We ran HSE06 on a Pt_Cu center in Cu4YMg (F-43m, cubic) (1-in-16 replacement) and found that its density of states within about 0.4 eV of the Fermi energy is 0.383 states/eV per atom.

When Ag2Pd5Nb (Fmmm, orthorhombic) is calculated with MGGAC, the density of states within about 0.4 eV of the Fermi energy is 0.461 states/eV per atom.